Computed values

| compound | system | functional | Sb off-centering distance d_off [Å] |
|---|---|---|---|
| periclase (magnesium oxide) | Sb_Mg, q = -1 | r2SCAN | 0.40 |